Ga2InSe3 (P3m1, no. 156), substitutional I impurity at the Se site (ISe) (site 4 of 6), 1 in every 18 substituted
functional: LDA
calculated energy separation between the highest filled and lowest empty states: 0.000 eV

Sc2O3 (R-3c)
functional: GGA-PBEsol
calculated band gap: 4.2 eV
expt.: Sc2O3 (Ia-3): band gap 6.0 eV (approximate)

NbTaN2(100) surface (Imm2, no. 44), 5.9 Å thick film
functional: rev-vdW-DF2
mean density of states in a window of roughly ±0.2 eV centred on EF: 0.630 states/eV per atom

Mg2SSe (P4/mmm), (110) surface, 13.3 Å film
functional: r²SCAN
CBM depth below vacuum: 2.8 eV

TiHfSi4 (Amm2, no. 38)
functional: GGA-PBE
a: 3.618 Å
cell length b: 3.613 Å
c-axis lattice parameter: 14.13 Å
density ρ: 6.091 g/cm3
average nearest-neighbor distance ⟨dNN⟩: 2.538 Å
smallest interatomic separation: 2.410 Å

VTiO4 (P-42_1m, no. 113)
functional: GGA-PBEsol
C13: 161.1 GPa
C33: 458.2 GPa
C44: 119.1 GPa
maximum spin magnetic moment on a single atom: 0.720 μB

Ni2GaBi (Pmn21), (100) surface, 6.1 Å film
functional: GGA-PBE
γ_surf: 0.9 J/m²

Ga4In2Se3S3 (Cm, no. 8)
functional: PBE+D3(BJ)
heat of formation: -0.6 eV per atom

Zn2HgSeTe2(100) surface (Imm2, no. 44), 8.6 Å thick film
functional: GGA-PBEsol
ionization energy: 5.2 eV

NiCoSi4(11-20) surface (R-3m, no. 166), 7.5 Å thick film
functional: GGA-PBEsol
work function φ: 5.0 eV

Sn2CGe(11-20) surface (R3m, no. 160), 3.9 Å thick film
functional: LDA
γ_surf: 0.7 J/m²

NaLiTaNbO6 (R3), neutral O interstitial, 40-atom cell, from the pure elements
functional: SevenNet-l3i5+D3(BJ) (machine-learned potential)
E_form: 1.5 eV